Relaxed structures from a DFT study of these cases:
- N on O's site near the interface of amorphous SiO2 on amorphous InGaZnO4 (model 2)
- N on O's site with added H near the interface of amorphous SiO2 on amorphous InGaZnO4 (model 2)

They can include metastable forms and reference structures, such as a clean host or a free molecule. Learned potentials proposed many of the starting structures, and made any amorphous part.

A periodic cell (Ga20HIn20NO149Si35Zn20, charge +6), relaxed in r2SCAN:
246
Lattice="11 0 0 0 11 0 0 0 26.7144" pbc="T T T"
O 6.895 1.365 0.084
O 1.223 6.971 0.098
In 10.864 9.106 0.082
Zn 10.657 3.497 0.536
O 7.198 3.854 0.581
O 6.5 6.851 0.669
Zn 5.689 0.079 0.762
O 9.485 10.608 0.812
O 6.621 9.428 0.857
Zn 2.805 7.813 0.998
Ga 2.462 10.642 1.043
O 9.856 8.018 1.579
Zn 2.347 2.654 1.672
Zn 10.948 6.378 1.651
O 1.519 9.179 1.744
O 4.108 0.156 1.776
O 3.757 6.419 1.774
O 0.986 4.297 1.931
O 9.722 2.565 1.993
O 9.043 5.487 1.962
O 1.408 0.971 2.109
Zn 10.368 0.713 2.166
In 8.342 9.36 2.204
In 7.945 3.56 2.635
In 5.58 6.792 2.573
O 3.418 3.42 3.022
In 2.682 5.354 3.185
O 6.582 2.156 3.306
O 1.024 6.825 3.359
O 7.272 7.86 3.352
Ga 8.427 6.352 3.495
Ga 1.576 8.636 3.544
Ga 4.489 10.387 3.459
O 8.929 10.944 3.465
In 0.023 3.45 3.596
O 6.77 5.246 3.572
O 3.497 8.826 3.694
O 6.279 10.306 3.833
Zn 4.811 2.522 3.942
Zn 1.823 0.792 4.056
O 9.238 4.109 4.349
O 3.721 0.79 4.406
Ga 7.302 0.813 4.352
O 4.396 6.328 4.5
O 0.804 10.029 4.503
O 0.425 1.863 4.789
Zn 10.128 0.295 5.047
O 1.648 4.676 5.045
O 9.306 6.938 5.008
Zn 6.695 8.793 5.237
Ga 5.878 5.268 5.272
Ga 3.75 7.832 5.444
In 0.334 6.393 5.482
O 8.586 1.356 5.606
O 4.73 3.805 5.7
O 1.829 7.9 5.657
O 6.074 1.267 6.062
Ga 2.902 3.763 6.081
O 6.63 6.855 6.114
O 4.853 9.212 6.08
In 9.16 3.198 6.343
In 4.206 0.45 6.447
O 7.329 4.436 6.408
Ga 1.022 9.59 6.372
O 7.992 9.635 6.423
Ga 8.386 6.081 6.487
O 2.684 2.026 6.734
O 10.061 5.233 6.788
O 10.944 0.062 6.872
Zn 7.589 0.417 7.171
Zn 6.167 2.939 7.223
O 2.542 10.256 7.152
O 4.017 7.03 7.326
Ga 0.97 1.466 7.366
O 10.764 8.534 7.485
O 10.814 2.867 7.66
Ga 8.932 8.806 7.723
O 2.638 4.334 7.869
Zn 0.467 4.597 7.995
Zn 5.922 6.774 7.967
O 7.878 2.18 8.101
O 1.169 6.418 8.206
O 8.403 6.983 8.211
In 4.04 9.165 8.163
O 4.962 0.034 8.439
Ga 2.954 6.06 8.432
Zn 3.187 2.689 8.844
O 5.171 2.885 8.993
Ga 0.706 8.002 8.997
O 8.344 9.809 9.143
O 1.673 1.497 9.185
O 6.431 5.352 9.231
O 5.409 8.14 9.443
O 2.481 8.486 9.501
Ga 8.145 5.796 9.702
Ga 8.36 2.483 9.805
O 3.821 5.851 10.103
In 5.141 1.046 10.233
O 9.056 4.233 10.239
O 9.762 1.397 10.32
Ga 5.163 4.38 10.275
O 1.087 5.13 10.412
Zn 9.681 10.457 10.405
O 10.987 8.865 10.523
Ga 0.539 1.652 10.56
In 7.074 8.885 10.554
N 0.357 6.083 10.743
O 3.633 3.232 10.874
Ga 4.276 7.483 10.86
O 8.224 6.994 11.125
In 1.934 9.81 11.119
O 7.151 2.043 11.181
O 3.562 0.096 11.324
O 6.088 10.555 11.386
Ga 2.285 4.07 11.658
O 0.688 0.319 11.841
O 0.761 2.994 11.937
Zn 9.981 3.939 11.934
O 10.967 6.066 11.948
O 8.619 9.689 11.92
O 6.023 4.693 11.965
O 5.674 7.951 12.069
O 3.11 8.288 12.129
In 9.822 8.077 12.348
In 7.469 0.363 12.693
Zn 6.987 3.263 12.792
O 2.671 5.392 12.781
In 6.861 6.416 12.792
In 4.496 9.888 12.818
Zn 2.026 7.116 13.355
In 1.305 1.4 13.538
O 8.919 3.949 13.499
O 0.645 8.512 13.468
O 2.492 10.505 13.803
O 9.026 0.723 13.917
O 6.215 1.934 13.895
O 8.593 7.096 13.855
O 5.892 10.468 14.219
O 2.728 2.809 14.394
O 5.473 6.101 14.421
In 3.708 4.928 14.457
Si 1.309 9.631 14.499
O 10.949 2.714 14.793
O 0.249 10.835 14.837
Si 9.523 3.612 14.995
Si 5.799 0.871 15.06
O 9.178 9.265 15.072
Si 9.605 10.826 15.102
O 2.462 6.46 15.221
Si 8.46 7.843 15.332
H 0.518 2.881 15.566
O 6.88 7.977 15.622
O 4.31 1.117 15.67
O 8.368 2.831 15.758
Si 5.562 7.091 15.753
O 4.327 8.133 15.781
O 1.781 8.902 15.836
Si 3.362 2.379 15.855
O 10.081 4.8 15.942
O 4.257 3.78 16.169
Si 2.807 7.715 16.23
O 6.764 0.878 16.344
O 9.32 0.474 16.539
O 9.078 7.046 16.559
Si 8.155 1.569 16.772
O 2.175 2.187 16.901
O 5.461 6.022 16.962
Si 9.591 5.677 17.259
Si 4.966 4.581 17.507
O 2.731 7.431 17.775
O 6.159 3.659 17.988
O 8.457 4.842 18.038
O 0.426 0.805 18.254
O 8.22 2.161 18.254
O 10.725 6.108 18.3
Si 1.709 1.789 18.438
O 3.77 4.731 18.54
Si 7.635 3.607 18.696
O 2.914 1.008 19.19
O 1.287 3.153 19.181
O 9.877 9.704 19.319
Si 2.714 7.855 19.352
O 3.183 9.378 19.546
Si 10.793 0.037 19.551
Si 10.989 6.531 19.865
O 1.236 7.55 19.89
Si 3.897 5.282 20.09
O 3.728 6.875 20.113
Si 2.682 10.758 20.235
O 7.568 3.667 20.291
O 9.903 1.103 20.393
O 5.394 5.016 20.524
O 1.092 10.646 20.45
Si 1.315 3.888 20.637
O 0.271 5.13 20.643
O 9.791 7.378 20.555
Si 9.353 8.935 20.694
O 2.792 4.484 20.933
O 7.762 8.971 21.042
Si 6.551 4.319 21.377
O 3.382 0.053 21.648
Si 9.395 0.555 21.834
O 1.03 2.754 21.752
O 7.779 0.479 21.938
O 9.908 9.966 21.885
O 7.289 5.469 22.197
O 5.625 9.865 22.209
Si 7.22 9.963 22.228
O 5.846 3.181 22.28
Si 4.392 10.679 22.842
O 10.006 1.525 22.975
Si 0.445 2.251 23.153
O 9.518 4.924 23.416
O 8.792 7.354 23.402
Si 8.177 5.851 23.473
O 4.97 1.01 23.565
Si 5.297 2.583 23.65
O 7.764 9.676 23.753
O 1.338 1.202 24.04
O 3.677 9.768 23.984
O 3.896 3.271 24.191
O 0.461 3.491 24.197
O 0.827 6.026 24.382
Si 8.797 8.612 24.407
Si 10.693 4.87 24.484
O 6.426 2.883 24.791
O 7.363 5.612 24.826
O 10.226 9.149 24.876
O 3.07 7.347 24.968
Si 3.913 8.724 25.176
O 5.497 8.377 25.327
Si 1.96 6.295 25.491
Si 1.07 1.277 25.63
Si 3.396 3.456 25.703
O 8.094 8.098 25.84
O 2.705 4.894 25.941
O 10.113 4.895 26.044
O 10.615 1.838 26.133
O 2.259 2.338 26.289
O 1.325 10.828 26.303
Si 6.285 2.858 26.396
Zn 8.828 1.052 26.488
Si 6.602 8.207 26.474
O 4.67 3.095 26.703
In 8.16 5.668 26.67
O 3.514 9.308 26.652

A periodic cell (Ga20HIn20NO149Si35Zn20, charge +4), relaxed in r2SCAN:
246
Lattice="11 0 0 0 11 0 0 0 26.7144" pbc="T T T"
O 4.719 3.112 -0.002
In 8.239 5.729 0.013
O 1.298 6.953 0.095
In 10.91 9.177 0.09
Zn 8.955 1.222 0.187
O 6.96 1.436 0.199
Zn 10.697 3.499 0.547
O 7.194 3.938 0.594
O 6.553 6.892 0.681
Zn 5.814 0.137 0.905
O 6.716 9.46 0.893
Ga 2.511 10.609 1.048
O 9.644 10.636 1.007
Zn 2.829 7.781 1.063
O 9.85 7.946 1.433
Zn -0.001 6.384 1.649
Zn 2.355 2.636 1.696
O 4.178 0.065 1.794
O 9.564 2.488 1.833
O 3.828 6.389 1.791
O 1.539 9.158 1.774
O 0.973 4.231 1.935
O 9.095 5.445 2.025
O 1.541 0.926 2.073
In 8.432 9.291 2.242
Zn 10.442 0.762 2.461
In 7.899 3.504 2.634
In 5.654 6.753 2.59
O 3.413 3.43 3.043
In 2.711 5.368 3.23
O 6.552 2.08 3.332
O 1.07 6.77 3.317
O 7.372 7.77 3.393
Ga 4.474 10.313 3.484
O 6.764 5.179 3.597
Ga 8.488 6.216 3.614
Ga 1.557 8.567 3.587
O 8.839 10.852 3.569
In 0.024 3.562 3.663
O 3.481 8.764 3.73
O 6.244 10.221 3.897
Zn 4.777 2.479 3.965
Zn 1.817 0.71 4.067
O 0.167 1.639 4.294
O 3.708 0.732 4.407
Ga 7.257 0.745 4.421
O 9.191 4.079 4.376
O 4.381 6.276 4.515
O 0.781 9.955 4.556
O 1.548 4.603 5.08
O 9.371 6.819 5.132
Zn 10.018 0.143 5.153
Ga 5.828 5.195 5.289
Zn 6.702 8.748 5.27
Ga 3.745 7.781 5.472
O 8.55 1.326 5.663
O 4.66 3.726 5.68
O 1.818 7.844 5.66
In 0.351 6.317 5.879
O 6.055 1.195 6.106
Ga 2.829 3.665 6.107
O 6.592 6.817 6.098
O 4.823 9.173 6.121
In 9.1 3.155 6.418
O 7.24 4.387 6.406
Ga 0.99 9.492 6.442
O 8.061 9.604 6.378
In 4.166 0.402 6.461
O 2.549 1.897 6.578
Ga 8.306 6.037 6.558
O 10.91 10.985 6.91
O 9.891 5.134 7.041
O 2.486 10.228 7.204
Zn 7.58 0.358 7.255
Zn 6.135 2.88 7.255
O 3.99 6.96 7.305
Ga 0.969 1.351 7.472
O 10.89 2.826 7.523
O 10.765 8.398 7.573
Ga 8.941 8.781 7.735
O 2.741 4.202 7.883
O 1.168 6.286 7.997
Zn 5.879 6.76 7.975
O 7.876 2.18 8.127
O 8.283 7.019 8.229
In 3.979 9.118 8.183
Zn 0.236 4.495 8.375
Ga 2.939 5.945 8.387
O 4.92 10.986 8.441
Zn 3.182 2.661 8.967
O 5.179 2.812 9.017
O 8.239 9.861 9.065
O 1.668 1.482 9.239
O 6.386 5.296 9.186
Ga 0.644 7.711 9.177
O 5.35 8.097 9.433
O 2.483 8.351 9.52
Ga 8.077 5.787 9.698
Ga 8.38 2.504 9.835
O 3.772 5.798 10.082
In 5.104 1.008 10.234
O 9.805 1.384 10.169
O 9.048 4.266 10.175
Ga 5.16 4.352 10.294
O 0.886 4.985 10.274
Zn 9.626 10.474 10.32
In 6.994 8.887 10.52
O 10.942 8.971 10.466
Ga 0.523 1.694 10.638
N 0.749 6.356 10.669
Ga 4.084 7.492 10.821
O 3.644 3.235 10.902
O 8.11 7.021 11.082
In 1.855 9.803 11.085
O 7.2 2.029 11.196
O 3.517 0.043 11.277
Ga 2.236 4.239 11.407
O 6.046 10.556 11.385
Zn 10.17 4.384 11.84
O 0.676 0.347 11.882
O 0.815 3.036 11.947
O 6.079 4.681 11.939
O 10.934 6.271 11.905
O 8.573 9.694 11.85
O 5.546 7.96 12.037
O 3.003 8.314 12.146
In 9.794 8.072 12.255
In 7.452 0.36 12.666
O 2.664 5.418 12.682
Zn 7.132 3.293 12.775
In 6.777 6.46 12.756
In 4.432 9.858 12.819
Zn 1.724 7.028 13.136
O 9.02 4.012 13.404
O 0.582 8.608 13.433
In 1.345 1.483 13.509
O 8.512 7.173 13.813
O 2.503 10.566 13.834
O 9 0.754 13.89
O 6.226 1.995 13.856
O 5.856 10.522 14.186
O 2.738 2.865 14.414
In 3.623 4.966 14.382
O 5.443 6.086 14.416
Si 1.289 9.679 14.462
O 10.969 2.755 14.791
O 0.242 10.888 14.826
Si 9.561 3.682 14.914
Si 5.808 0.934 15.013
O 9.116 9.335 15.092
Si 9.604 10.878 15.074
O 2.346 6.449 15.159
Si 8.4 7.906 15.288
H 0.504 2.888 15.593
O 6.818 8.022 15.602
O 4.343 1.189 15.678
O 8.384 2.921 15.684
Si 5.51 7.116 15.711
O 4.25 8.125 15.686
O 1.721 8.918 15.802
Si 3.386 2.442 15.857
O 10.089 4.871 15.889
Si 2.727 7.702 16.137
O 4.246 3.86 16.157
O 6.795 0.943 16.288
O 9.351 0.572 16.504
O 9.034 7.101 16.511
Si 8.176 1.659 16.701
O 2.217 2.227 16.922
O 5.427 6.102 16.972
Si 9.583 5.743 17.194
Si 4.955 4.643 17.479
O 2.711 7.439 17.702
O 6.163 3.735 17.957
O 8.465 4.913 18.006
O 8.232 2.245 18.193
O 10.72 6.173 18.242
O 0.463 0.835 18.251
Si 1.746 1.817 18.442
O 3.793 4.74 18.561
Si 7.639 3.68 18.654
O 2.941 1.034 19.211
O 1.316 3.175 19.192
Si 2.721 7.869 19.27
O 9.898 9.737 19.297
Si 10.816 0.068 19.537
O 3.173 9.399 19.479
Si 10.993 6.557 19.812
O 1.259 7.551 19.853
O 3.76 6.921 20.044
Si 3.908 5.325 20.093
Si 2.697 10.759 20.221
O 7.566 3.734 20.252
O 9.922 1.13 20.38
O 1.106 10.664 20.445
O 9.811 7.411 20.523
Si 1.315 3.929 20.634
O 0.247 5.149 20.588
O 5.38 5.055 20.603
Si 9.375 8.966 20.67
O 2.773 4.57 20.938
O 7.786 8.997 21.017
Si 6.578 4.347 21.389
O 3.402 0.008 21.641
Si 9.421 0.579 21.825
O 1.046 2.804 21.761
O 7.804 0.498 21.922
O 9.932 9.989 21.864
O 7.332 5.477 22.226
O 5.656 9.866 22.202
Si 7.251 9.979 22.217
O 5.924 3.179 22.293
Si 4.419 10.669 22.843
O 10.04 1.546 22.959
Si 0.474 2.273 23.164
O 9.576 4.952 23.42
O 8.829 7.374 23.406
O 4.998 1.014 23.535
Si 8.228 5.866 23.5
Si 5.358 2.578 23.659
O 7.801 9.688 23.729
O 1.375 1.22 24.031
O 3.718 9.769 24
O 3.964 3.28 24.193
O 0.493 3.506 24.21
O 0.885 6.033 24.382
Si 8.835 8.64 24.408
Si 10.74 4.891 24.503
O 6.477 2.846 24.814
O 7.445 5.618 24.867
O 3.143 7.327 24.935
O 10.261 9.175 24.878
Si 3.947 8.718 25.195
O 5.54 8.424 25.359
Si 2.026 6.295 25.49
Si 1.136 1.276 25.635
Si 3.452 3.451 25.706
O 8.121 8.134 25.827
O 2.758 4.887 25.93
O 10.162 4.923 26.058
O 10.711 1.856 26.156
O 2.337 2.324 26.272
O 1.402 10.811 26.267
Si 6.334 2.888 26.422
Si 6.652 8.255 26.5
O 3.509 9.254 26.667

A periodic cell (Ga20HIn20NO149Si35Zn20, charge +6), relaxed in HSE06:
246
Lattice="11 0 0 0 11 0 0 0 26.7144" pbc="T T T"
O 6.867 1.301 0.066
O 1.24 6.899 0.082
In 10.831 9.098 0.051
Zn 10.671 3.442 0.54
O 7.192 3.78 0.601
O 6.535 6.806 0.664
Zn 5.665 0.007 0.756
O 9.463 10.574 0.8
O 6.615 9.367 0.855
Zn 2.805 7.773 0.952
Ga 2.449 10.594 1.031
O 9.85 7.995 1.542
Zn 10.934 6.355 1.611
Zn 2.373 2.58 1.672
O 1.499 9.129 1.705
O 4.093 0.058 1.792
O 3.762 6.411 1.782
O 1.008 4.199 1.942
O 9.721 2.524 2.003
O 9.039 5.443 1.972
O 1.407 0.911 2.117
Zn 10.34 0.668 2.16
In 8.332 9.313 2.186
In 5.59 6.721 2.557
In 7.967 3.505 2.67
O 3.49 3.392 2.953
In 2.698 5.284 3.145
O 6.598 2.124 3.337
O 1.022 6.77 3.325
O 7.259 7.811 3.331
Ga 8.398 6.313 3.483
Ga 1.535 8.584 3.492
Ga 4.463 10.325 3.496
O 8.914 10.876 3.458
In 0.051 3.347 3.591
O 6.772 5.191 3.575
O 3.423 8.79 3.728
O 6.255 10.257 3.846
Zn 4.807 2.477 3.953
Zn 1.794 0.681 4.07
O 3.699 0.747 4.42
Ga 7.29 0.755 4.363
O 9.298 4.029 4.373
O 4.383 6.271 4.48
O 0.775 9.912 4.525
O 0.413 1.772 4.797
O 1.664 4.603 4.984
O 9.281 6.838 4.999
Zn 10.107 0.195 5.073
Zn 6.702 8.726 5.249
Ga 5.864 5.212 5.27
In 0.302 6.264 5.37
Ga 3.688 7.749 5.427
O 8.585 1.29 5.611
O 4.7 3.785 5.737
O 1.774 7.752 5.735
O 4.856 9.077 6.047
O 6.068 1.209 6.051
Ga 2.866 3.78 6.144
O 6.604 6.758 6.118
In 9.197 3.121 6.35
O 7.381 4.36 6.396
Ga 1.024 9.479 6.403
O 8.063 9.544 6.39
In 4.177 0.485 6.463
Ga 8.39 6.002 6.5
O 2.67 2.038 6.792
O 10.133 5.231 6.818
O 10.968 10.977 6.886
O 2.575 10.199 7.072
Zn 7.595 0.325 7.167
Zn 6.19 2.886 7.225
O 3.878 6.955 7.349
Ga 0.958 1.406 7.399
O 10.841 8.425 7.608
O 10.813 2.826 7.71
Ga 8.981 8.727 7.724
O 2.48 4.385 7.895
Zn 5.802 6.741 7.923
O 7.87 2.094 8.097
In 4.087 9.133 8.075
O 8.369 6.946 8.174
Zn 0.272 4.619 8.274
O 4.978 10.993 8.397
Ga 2.793 6.093 8.51
Zn 3.139 2.69 8.886
O 5.145 2.829 8.972
O 1.038 6.275 9.098
O 8.331 9.788 9.082
O 1.688 1.336 9.207
O 6.276 5.311 9.161
Ga 0.756 8.097 9.204
O 5.385 8.116 9.407
O 2.61 8.537 9.5
Ga 7.965 5.845 9.672
Ga 8.37 2.514 9.769
O 8.924 4.306 10.068
In 5.286 1.039 10.151
O 3.616 5.926 10.222
Zn 9.672 10.581 10.236
O 9.811 1.512 10.324
Ga 5.165 4.339 10.297
O 0.208 9.38 10.418
Ga 0.562 2.015 10.478
In 7.056 8.888 10.519
O 3.591 3.392 10.819
Ga 4.063 7.698 10.791
In 2.007 10.297 10.912
O 0.756 3.799 10.968
O 7.151 2.095 11.136
O 7.926 7.018 11.068
Ga 2.4 4.666 11.248
O 3.707 0.302 11.34
O 6.166 10.578 11.354
Zn 9.948 4.248 11.715
O 10.722 6.985 11.734
O 8.652 9.821 11.824
O 0.941 0.919 11.912
O 5.965 4.758 11.985
O 5.477 8.062 12.052
O 2.981 8.619 12.078
N 10.675 5.958 12.472
In 7.507 0.46 12.665
Zn 7.033 3.369 12.752
O 2.579 5.622 12.757
In 6.712 6.563 12.757
In 4.513 9.979 12.791
In 9.847 8.615 12.858
Zn 2.005 7.405 13.329
O 8.897 3.962 13.387
O 10.967 6.073 13.629
In 1.529 1.578 13.694
O 0.74 8.877 13.651
O 6.342 1.978 13.841
O 9.088 0.654 13.924
O 8.425 7.312 13.87
O 2.615 10.766 14
O 5.878 10.563 14.203
In 3.644 5.154 14.424
O 2.75 3.084 14.5
O 5.462 6.286 14.493
O 0.043 2.98 14.585
Si 1.437 9.908 14.704
Si 9.527 3.689 14.877
O 0.324 0.063 15.028
Si 5.839 0.975 15.018
O 9.309 9.298 15.087
H 0.645 3.438 15.189
O 2.478 6.709 15.208
Si 9.679 10.906 15.186
Si 8.424 7.938 15.397
O 4.383 1.365 15.607
O 8.479 2.8 15.673
Si 5.581 7.255 15.844
O 6.89 8.169 15.786
Si 3.449 2.604 15.918
O 10.018 4.836 15.912
O 4.361 8.3 15.896
O 1.875 9.138 16.024
O 4.283 4.025 16.187
O 6.771 0.966 16.323
Si 2.841 7.876 16.301
O 9.279 0.471 16.617
O 9.085 7.091 16.554
Si 8.165 1.632 16.759
O 2.308 2.286 16.969
O 5.517 6.19 17.053
Si 9.591 5.712 17.238
Si 4.989 4.751 17.547
O 2.76 7.453 17.815
O 6.156 3.778 17.99
O 8.459 4.921 18.055
O 0.499 0.851 18.24
O 8.209 2.261 18.218
O 10.753 6.125 18.258
Si 1.776 1.839 18.458
O 3.795 4.843 18.587
Si 7.626 3.691 18.692
O 2.96 1.046 19.228
O 1.323 3.182 19.213
O 9.93 9.74 19.26
Si 2.726 7.886 19.385
Si 10.833 0.078 19.517
O 3.182 9.412 19.561
Si 10.995 6.548 19.826
O 1.244 7.559 19.892
Si 3.893 5.344 20.15
O 3.736 6.938 20.19
O 9.908 1.125 20.343
O 7.554 3.709 20.284
Si 2.699 10.793 20.251
O 9.79 7.408 20.48
O 1.107 10.701 20.451
O 5.372 5.039 20.605
O 0.251 5.153 20.619
Si 9.372 8.966 20.616
Si 1.311 3.929 20.654
O 2.771 4.55 20.967
O 7.78 8.999 20.952
Si 6.547 4.317 21.399
O 3.392 0.061 21.671
Si 9.4 0.565 21.778
O 1.024 2.803 21.773
O 9.913 9.981 21.82
O 7.787 0.483 21.888
O 5.645 9.858 22.149
O 7.287 5.455 22.227
Si 7.24 9.962 22.159
O 5.878 3.148 22.285
Si 4.427 10.653 22.826
O 10.003 1.519 22.932
Si 0.434 2.243 23.146
O 9.506 4.894 23.446
O 8.805 7.33 23.393
Si 8.181 5.837 23.49
O 5.019 0.966 23.569
Si 5.324 2.542 23.647
O 7.778 9.657 23.68
O 1.316 1.178 24.023
O 3.724 9.719 23.954
O 3.912 3.211 24.176
O 0.431 3.447 24.229
O 0.824 5.975 24.379
Si 8.79 8.602 24.373
Si 10.682 4.835 24.506
O 6.438 2.858 24.799
O 7.37 5.617 24.844
O 3.063 7.309 24.94
O 10.213 9.147 24.851
Si 3.917 8.677 25.15
O 5.489 8.307 25.334
Si 1.97 6.244 25.469
Si 1.061 1.25 25.613
Si 3.402 3.404 25.68
O 8.087 8.117 25.806
O 2.731 4.851 25.903
O 10.607 1.792 26.132
O 10.111 4.863 26.067
O 2.257 2.3 26.267
O 1.317 10.804 26.291
Zn 8.808 0.992 26.441
Si 6.276 2.8 26.4
Si 6.612 8.157 26.461
O 3.501 9.274 26.613
O 4.665 3.041 26.688
In 8.144 5.575 26.683

A periodic cell (Ga20HIn20NO149Si35Zn20, charge +5, net moment 1 μB), relaxed in HSE06:
246
Lattice="11 0 0 0 11 0 0 0 26.7144" pbc="T T T"
Zn 8.932 1.26 0.141
O 1.289 6.91 0.085
In 10.868 9.23 0.078
O 6.93 1.433 0.193
Zn 10.726 3.519 0.515
O 7.175 3.923 0.596
O 6.546 6.871 0.67
Zn 5.774 0.091 0.809
O 6.709 9.44 0.851
Zn 2.827 7.779 0.981
Ga 2.513 10.604 1.018
O 9.605 10.679 0.978
O 9.883 8.037 1.495
Zn 10.981 6.435 1.627
Zn 2.407 2.628 1.682
O 1.555 9.146 1.739
O 4.175 0.049 1.775
O 9.576 2.534 1.817
O 3.805 6.423 1.807
O 1.007 4.225 1.926
O 1.556 0.928 2.041
O 9.083 5.499 1.984
In 8.406 9.343 2.213
Zn 10.436 0.788 2.413
In 7.916 3.544 2.631
In 5.634 6.765 2.569
O 3.455 3.442 3.029
In 2.717 5.354 3.201
O 7.317 7.834 3.345
O 6.579 2.144 3.353
O 1.051 6.773 3.36
Ga 8.45 6.321 3.526
Ga 1.579 8.586 3.541
Ga 4.475 10.342 3.476
O 8.835 10.877 3.55
In 0.018 3.535 3.597
O 6.782 5.23 3.588
O 3.482 8.794 3.736
O 6.237 10.27 3.909
Zn 1.82 0.692 4.018
Zn 4.799 2.5 3.986
O 0.183 1.64 4.253
O 9.221 4.049 4.348
O 3.703 0.751 4.41
Ga 7.272 0.78 4.387
O 4.395 6.301 4.511
O 0.797 9.947 4.523
O 1.591 4.594 5.038
O 9.345 6.862 5.043
Zn 10.03 0.186 5.121
Ga 5.861 5.243 5.284
Zn 6.696 8.786 5.274
Ga 3.744 7.8 5.461
In 0.359 6.338 5.621
O 8.541 1.341 5.657
O 4.693 3.789 5.716
O 1.822 7.849 5.676
O 6.029 1.246 6.106
Ga 2.866 3.706 6.102
O 6.627 6.833 6.107
O 4.826 9.183 6.116
In 9.115 3.175 6.37
O 7.299 4.416 6.412
Ga 1.012 9.526 6.404
O 8.029 9.614 6.437
In 4.167 0.417 6.456
Ga 8.365 6.054 6.512
O 2.598 1.954 6.643
O 10.967 0.041 6.843
O 10.012 5.19 6.867
Zn 7.557 0.395 7.21
O 2.514 10.222 7.192
Zn 6.147 2.912 7.272
O 4.014 6.99 7.321
Ga 0.976 1.402 7.457
O 10.857 2.844 7.521
O 10.769 8.522 7.593
Ga 8.93 8.775 7.761
O 2.656 4.27 7.878
Zn 5.906 6.774 7.972
O 7.864 2.181 8.138
Zn 0.393 4.557 8.146
O 1.192 6.399 8.066
O 8.353 6.967 8.222
In 4.012 9.135 8.171
O 4.926 0.001 8.437
Ga 2.948 6.006 8.406
Zn 3.168 2.705 8.954
O 5.159 2.831 9.064
Ga 0.706 7.87 9.103
O 8.278 9.792 9.141
O 1.647 1.524 9.234
O 6.366 5.325 9.22
O 5.377 8.135 9.44
O 2.507 8.422 9.558
Ga 8.069 5.782 9.717
Ga 8.367 2.482 9.842
O 3.763 5.86 10.106
In 5.149 0.99 10.222
O 9.792 1.371 10.213
O 8.992 4.243 10.239
Ga 5.126 4.384 10.318
O 0.871 5.019 10.267
Zn 9.645 10.451 10.366
O 10.992 8.937 10.522
Ga 0.514 1.701 10.631
N 0.412 6.23 10.584
In 7.024 8.874 10.563
Ga 4.149 7.534 10.823
O 3.57 3.314 10.888
O 8.124 7.008 11.111
In 1.894 9.835 11.131
O 7.19 2.005 11.213
O 3.557 0.066 11.294
O 6.074 10.547 11.402
Ga 2.178 4.242 11.497
O 10.876 6.192 11.807
O 0.705 0.371 11.885
Zn 10.068 4.238 11.906
O 8.598 9.683 11.901
O 0.765 3.044 11.958
O 6.047 4.689 11.967
O 5.579 7.961 12.05
O 3.048 8.334 12.162
In 9.804 8.077 12.313
In 7.457 0.351 12.698
Zn 7.063 3.271 12.786
O 2.578 5.426 12.766
In 6.779 6.454 12.78
In 4.458 9.89 12.823
Zn 1.906 7.128 13.326
In 1.323 1.47 13.543
O 8.972 3.965 13.477
O 0.598 8.573 13.479
O 8.535 7.136 13.823
O 2.474 10.562 13.828
O 8.983 0.705 13.942
O 6.23 1.954 13.886
O 5.848 10.498 14.209
O 2.733 2.851 14.426
In 3.623 4.948 14.427
O 5.412 6.1 14.419
Si 1.286 9.678 14.498
O 10.962 2.721 14.817
O 0.226 10.866 14.855
Si 5.801 0.903 15.044
Si 9.543 3.628 14.972
O 9.15 9.275 15.109
Si 9.59 10.83 15.121
O 2.413 6.482 15.214
Si 8.422 7.855 15.31
H 0.498 2.861 15.613
O 6.842 7.981 15.6
O 4.33 1.172 15.681
O 8.387 2.853 15.744
Si 5.523 7.1 15.737
O 4.294 8.143 15.762
O 1.764 8.931 15.825
Si 3.378 2.423 15.872
O 10.092 4.816 15.926
O 4.24 3.838 16.174
Si 2.775 7.734 16.208
O 6.772 0.896 16.323
O 9.038 7.04 16.524
O 9.318 0.495 16.554
Si 8.155 1.594 16.755
O 2.202 2.207 16.922
O 5.447 6.063 16.97
Si 9.588 5.694 17.229
Si 4.96 4.62 17.501
O 2.721 7.451 17.756
O 6.16 3.706 17.972
O 8.472 4.856 18.026
O 8.2 2.188 18.237
O 0.464 0.811 18.256
O 10.72 6.145 18.264
Si 1.742 1.795 18.448
O 3.791 4.748 18.564
Si 7.632 3.637 18.677
O 2.944 1.011 19.199
O 1.319 3.153 19.194
Si 2.726 7.86 19.331
O 9.915 9.712 19.296
Si 10.823 0.044 19.544
O 3.186 9.383 19.531
Si 10.995 6.537 19.831
O 1.258 7.531 19.88
Si 3.903 5.304 20.108
O 3.757 6.899 20.092
Si 2.704 10.759 20.233
O 7.566 3.708 20.268
O 9.921 1.103 20.374
O 9.81 7.393 20.527
O 1.115 10.659 20.451
Si 1.314 3.907 20.635
O 5.375 5.015 20.593
O 0.252 5.129 20.597
Si 9.378 8.947 20.663
O 2.771 4.539 20.939
O 7.788 8.983 20.996
Si 6.574 4.33 21.39
O 3.411 0.038 21.642
Si 9.418 0.557 21.816
O 1.036 2.785 21.756
O 7.805 0.476 21.914
O 9.928 9.97 21.856
O 7.314 5.483 22.2
O 5.657 9.86 22.168
Si 7.252 9.959 22.196
O 5.935 3.163 22.3
Si 4.434 10.665 22.824
O 10.031 1.524 22.95
Si 0.457 2.26 23.153
O 9.546 4.935 23.402
O 8.831 7.356 23.396
O 5.021 0.991 23.543
Si 8.209 5.859 23.473
Si 5.363 2.557 23.655
O 7.786 9.658 23.711
O 1.362 1.217 24.023
O 3.732 9.745 23.962
O 3.964 3.252 24.172
O 0.462 3.496 24.193
O 0.862 6.019 24.362
Si 8.823 8.619 24.393
Si 10.713 4.882 24.476
O 6.467 2.843 24.819
O 7.411 5.613 24.829
O 3.113 7.324 24.925
O 10.239 9.163 24.877
Si 3.945 8.701 25.158
O 5.528 8.378 25.341
Si 2.004 6.277 25.463
Si 1.128 1.282 25.622
Si 3.445 3.442 25.674
O 8.117 8.101 25.814
O 2.754 4.878 25.887
O 10.132 4.921 26.03
O 10.712 1.864 26.149
O 2.335 2.32 26.252
O 1.382 10.815 26.258
Si 6.309 2.88 26.421
Si 6.646 8.221 26.475
O 3.518 9.267 26.622
O 4.698 3.115 26.699
In 8.196 5.681 26.676
